First-principles data

beta-tantalum oxynitride(11-1) surface
functional: DFT-r2SCAN
ionization potential: 6.54 eV